First-principles data

At the DFT-PBE level, the (001) surface plane of rocksalt NiO (8.4 Å film) (remark: not the ground state) shows a work function of 4.40 eV. Measurements on NiO (Fm-3m) find a work function of 6.3 eV (photoemission spectroscopy).
At the DFT-HSE06 level, a slab model of the (11-20) surface of InAlN2 (about 8 Å thick (on the ordered crystal's own axes)) shows a VBM depth below vacuum of 5.99 eV.
At the RPBE level, the (001) surface plane of Ta6Mo (space group C2/m) (21.7 Å film) shows a DOS near EF (about ±0.2 eV) of 1.067 states/eV per atom.
According to DFT-PBE, Cd substituting for Al (site 2 of 6) in Al3PAs2 (space group Cm) (1 in 18) has a substitutional energy of 1.70 eV.
According to optB88-vdW, Sr2ZrTiO6 (space group P4/mmm) (remark: doubtful: it includes the strain energy of another functional's geometry) has a ΔHf of -3.61 eV per atom.
At the DFT-r2SCAN level, neutral antisite boron on the gallium sublattice in GaBN2 (space group P3m1) (36-atom cell, from the pure elements) shows a formation energy E_f of -1.64 eV.
At the PW91 level, Cs2Te3 (space group Cmc2_1) shows a hole effective mass (harmonic mean over directions) of 1.029 m₀.
At the DFT-PBEsol level, substitutional germanium on the nitrogen site in nitratine (NaNO3) (1 in 6) shows a net magnetic moment of the simulation cell (spin only) of 0.999 μB and a maximum spin magnetic moment on a single atom of 0.165 μB.